Simulation summary

| Compound | Symmetry | System | Theory | Remark | Result |
|---|---|---|---|---|---|
| 4H-carborundum | P6_3mc | Fe substituting for Si (Fe_Si), 4H polytype, charge -2, spin 2, on the hexagonal site of Si, about Cs symmetry, nucleus: Si with 4 C at 1.81 to 1.91 Å, 3.08 Å from the atom with the most spin | DD-PBE0 on HSE06 geometries | sensitive to the k-mesh | Voronoi atomic spin population ρ 0.015 electrons |
| splitting of adsorbed AlCl3 into adsorbed AlCl2 and one chlorine adatom on the Al-terminated (001) face of theta-phase CuAl2 precovered with copper at an areal density of 21.9 atoms/nm² | - | supercell area of 1.46 nm² | r²SCAN+rVV10//rev-vdW-DF2 | the same calculation in rev-vdW-DF2 missed its lab check on clean surfaces' barriers; the surface itself rearranges; the layer rearranges into a lower form than its reference; an adsorbed state may be short-lived; the layer has a lower arrangement that the search missed; the barrier may be too high, as the path starts above the reactants' lowest state; the saddle has no imaginary mode on a rigid slab; counts from the reactant's rearranged layer; the top may be too high, as its layer is in a higher form than the reactant's; the layer is metastable; the saddle is mainly another motion than the bond's breaking | activation energy (Ea) relative to the adsorbed reactant state 0.26 eV |
| isolated neutral Ne–Pd diatomic system | - | spin-polarized (unrestricted), lowest state found | scalar-relativistic r²SCAN | - | total spin squared ⟨S²⟩ at an interatomic distance of 1.1 Å 0.00; total spin squared ⟨S²⟩ at an interatomic distance of 1.2 Å 0.00; total spin squared ⟨S²⟩ at an interatomic distance of 1.3 Å 0.00; total spin squared ⟨S²⟩ at an interatomic distance of 1.4 Å 0.00; total spin squared ⟨S²⟩ at an interatomic distance of 1.5 Å 0.00; total spin squared ⟨S²⟩ at an interatomic distance of 1.6 Å 0.00 |
| vitreous Si2N2O | - | one N2 molecule, most stable site in a single supercell, center 3.21 Å from the nearest unperturbed host atom, shortest guest–host distance d(N–O) = 3.08 Å | PBE0-D3(BJ) on r²SCAN+rVV10 geometries | not checked against measurements; a learned potential made the glass; for the intact gas, which may also react with the glass | E(host + dissolved gas) − E(host) − E(free gas) -0.32 eV |
| substitutional Ga atom in the top layer of Pd(111) | - | - | rev-vdW-DF2 | this method missed its lab check on pure metals | E_subst for Ga replacing Pd, with μ(Ga) = E(GaH3, gas) − (3/2)E(H2, gas) and μ(Pd) = E(solid Pd) per atom -3.72 eV; E_seg (vs. equivalent site 4.5 Å deep, negative when this site is preferred) -0.14 eV |
| a shorted capacitor of polar (Pca21) ZrO2 (001) between V(110) electrodes | - | 8 cation planes thick, bcc V strained to fit the film, abrupt single-domain model, polarization counted from cubic fluorite | RPBE on r²SCAN+rVV10 geometries | the same calculation in HSE06 missed its lab check; a band edge is near the Fermi level in r2SCAN+rVV10, so carriers may spill into the film | Φn (P pointing away from the interface) 0.76 eV; conduction-band offset from the electrode Fermi level (P toward the interface) 0.21 eV; p-type SBH (polarization away from the interface) 3.19 eV; hole barrier Φh at the interface with positive bound polarization charge 3.74 eV |
| SiMe2Cl2 adsorbed on hydroxylated monoclinic HfO2(-111), with 2.3 terminal OH and 2.3 bridging OH per nm² | - | coverage 0.76 per nm², reacted: split into SiC2H6Cl (on Hf and O) and Cl (on Hf), 1 Si-Cl bond opened | RPBE-D3//r²SCAN+rVV10 | not checked against measurements; other products may be lower | E_ads for reactive adsorption from the gas phase (negative if exothermic) -1.77 eV |
| amorphous Ga2O3 | - | Ga atom (neighbours O at 1.83, 1.83, 1.91, 2.06 and 2.12 Å; nearest metal Ga at 3.11 Å; 5.07 Å from the defect) at an O vacancy holding one H (charge 0; as H on metal; the missing O was bonded to 3 Ga; nearest metals Ga at 1.6 Å, Ga at 2.0 Å, Ga at 2.1 Å, Ga at 3.3 Å and Ga at 3.4 Å) | DFT (r2SCAN) | not checked against measurements; a learned potential made the glass; this method's Ga and In couplings were 30 to 70% too small in two measured radicals; the isotropic part lacks core polarization; this form is never the stable one in HSE06 | ⁶⁹Ga isotropic hyperfine coupling constant 85.7 MHz; principal value of A(⁶⁹Ga) with the smallest magnitude 83.4 MHz; ⁶⁹Ga HFC tensor principal value of intermediate magnitude 83.7 MHz; principal ⁶⁹Ga HFCC (largest in magnitude) 90.1 MHz |
| ion-pair production in the gas phase (e + B(SiH3)Cl2 → B(SiH3)Cl⁺ + Cl⁻ + e) | - | - | CCSD(T)//ωB97X-D3(BJ) | not checked against measurements | thermochemical threshold at 0 K 8.33 eV |
| Si0.5Ge0.5(100) with all dimers as OH–Si–Ge–H, alternating in orientation along the row | - | O atom (in ClMoO2; bonded to Mo; accepting an H bond from O; one of 2 alike) of the adsorbed product of the step O-H* + MoO2Cl2 → O-MoO2Cl* + HCl, adsorbate coverage of 0.82 per nm² | HSE06 ΔSCF on r²SCAN+rVV10 geometries | its lab check passed, but had no case like this; one random arrangement of the alloy; the product may have lower forms; less sure, as electrons probably drifted into a level that the hole pulls down | O 1s binding energy (referenced to the vacuum level of the adsorbate-free surface, calibrated to one measured line) 535.66 eV |
| PtCl2(CO)2 + SiH2Cl2 → PtH(SiHCl2)Cl2(CO)2 (gas phase, oxidative addition) | - | - | transition-state theory with Eckart tunneling on CCSD(T)//ωB97X-D3(BJ) | the same calculation in ωB97M-V missed its lab check on rates; may be far slower at low pressure; its basis overbinds saddles with such heavy atoms, so the barrier is probably too low | log10(k∞/cm³ molecule⁻¹ s⁻¹) at 100 °C -28.1; log10(k∞/cm³ molecule⁻¹ s⁻¹) at 200 °C -25.3; log10(k∞/cm³ molecule⁻¹ s⁻¹) at 300 °C -23.4; log10(k∞/cm³ molecule⁻¹ s⁻¹) at 400 °C -22.1 |
| anatase TiO2 with 1 Zn for Ti and 1 interstitial Zn in 8 formula units | - | lowest arrangement found, stress-free, space group P1, the ideal anatase cell's axes a ≤ b | DFT-PBEsol | not checked against measurements; includes local shifts around the defects | mean polar off-centring of titanium along the a axis 0.023 Å; mean polar off-centring of titanium along the b axis 0.024 Å; average polar shift of Ti in the c direction 0.016 Å |
| H_O in a-GaZnO (Ga:Zn = 5:1) | - | charge: -1, H–Ga bond: 1.62 Å, H–Zn bond: 1.79 Å, nearest O to H: 2.56 Å | DFT (r2SCAN) | a learned potential made the glass; this method's wavenumbers just missed their lab check | highest-frequency H vibrational mode (harmonic) 1786 cm^-1; QB(H) -0.45 e |
| gas-phase dissociation BHMeCl⁻ → BHMe + Cl⁻ | - | - | ωB97M-V//ωB97X-D3(BJ) | not checked against measurements; the ion is at best metastable | dissociation energy at 0 K 1.52 eV |
| N-doped amorphous In-Ga-O (one N_O, In:Ga = 3:1) | - | O site with d(O–Ga) = 1.91 Å and d(O–In) = 2.20, 2.21, 2.33 Å in the defect-free cell | DFT (r2SCAN) | a learned potential made the glass; not checked against measurements, and a related check on crystals missed; one site in one model | ΔE_rxn of O vacancy filling (½N2 reference, charge 0 → -1, EF = EC, negative when favored) 0.12 eV; ΔE_rxn of O vacancy filling (½N2 reference, charge +2 → -1, EF = EC, negative when favored) 1.25 eV |
| hexagonal rhenium diboride | - | cell and coordinates from the r²SCAN meta-GGA | hybrid DFT (HSE06) | - | ballistic-limit conductance per cross-sectional area, current crossing the (0001) plane 0.846 ×10¹⁵ S/m²; ballistic-limit conductance per cross-sectional area, current crossing the (10-10) plane 0.434 ×10¹⁵ S/m²; ballistic-limit conductance per cross-sectional area, current crossing the (11-20) plane 0.425 ×10¹⁵ S/m²; ballistic-limit conductance per cross-sectional area, current crossing the (10-11) plane 0.550 ×10¹⁵ S/m² |
| Rh(acac)3/H2O thermal ALD process for Rh on Rh(211) | - | doses: 10 Pa for 2 s then 100 Pa for 10 s, with 5 s purges, acac: acetylacetonate | a mean-field microkinetic model on rev-vdW-DF2 (worse than guessing on published processes) | this model missed its lab check; every site acts as a step edge in the model; the model has no sink for the precursor's carbon, so any that stays limits growth; saturation is unsure, as dense layers rebuild the surface; self-limited growth | net Rh growth per cycle at 200 °C 0.80 atoms/nm²; net Rh growth per cycle at 300 °C 1.1 atoms/nm²; net Rh growth per cycle at 400 °C 1.2 atoms/nm² |
| ionizing electron–GeH2Cl collision yielding a GeH2 cation made of loosely bound fragments, neutral Cl and 2 free electrons in the gas phase | - | - | PBE0-D3(BJ)//ωB97X-D3(BJ) | not checked against measurements | thermochemical threshold at 0 K 11.94 eV |
| wurtzite BeO with Mg on 16.7% of the cation sites | - | stress-free, one quasi-random Be40Mg8O48 cell, single domain | r²SCAN+rVV10 | not checked against measurements | second-order elastic constant C11 370 GPa; second-order elastic constant C12 132 GPa; second-order elastic constant C13 113 GPa; second-order elastic constant C33 361 GPa; second-order elastic constant C44 118 GPa |
| bare cubic TaN(100), distorted | - | reaction Mo(CO)6 → Mo(CO)5* + CO*, surface cell area 1.54 nm² | rev-vdW-DF2//r²SCAN+rVV10 | not checked against measurements; a structure isn't fully relaxed; its electronic state is in doubt; the ideal slab's distortion is peculiar to this cell | reaction energy from the separated reactants to the adsorbed products -2.44 eV |
| OH-terminated a-WO3 (4.1 OH/nm²) as a model for tungsten native oxide | - | reaction [C4H12NSi]H* + Hf(NMe2)4 → [C4H12NSi]Hf(NMe2)3* + HNMe2 (Hf(NMe2)4 = tetrakis(dimethylamido)hafnium) at a full inhibitor layer of bis(dimethylamino)dimethylsilane (bound by SiMe2(NMe2)2 + 2 H* → SiC4H13N* + C2H7N; 2.0 per nm²), surface cell area 1.46 nm² | rev-vdW-DF2//r²SCAN+rVV10 | not checked against measurements; a structure isn't fully relaxed; from a constrained structure, not a true saddle; one patch of a glass that a learned potential made; the reference layer relaxed to a lower form | transition-state energy relative to the adsorbed state 1.35 eV |
| gaseous SF5Br⁺ | - | doublet, cation of: bromopentafluorosulfur | ωB97X-D3(BJ) | - | highest Hirshfeld atomic spin density on any F atom 0.01; net Hirshfeld spin population at the Br site 1.00 |
| 2H-moly disulfide | - | W substituting for Mo (W_Mo), 2H polytype, at the measured lattice, charge 0, atom: Mo with 6 S at 2.40 to 2.41 Å, 3.2 Å from the defect | DFT (r2SCAN) | - | Mo Bader charge q (ground state) 1.24 e; shift in the QTAIM atomic charge of Mo from its value in the defect-free crystal 0.00 e |
| an isolated pair of neutral Ca and Pt atoms | - | lowest electronic state found, head-on collision, by centre-of-mass energy | scalar-relativistic r²SCAN | not checked against measurements | classical turning point at 300 eV 0.852 Å; classical turning point at 1000 eV 0.627 Å; classical turning point at 3000 eV 0.4446 Å |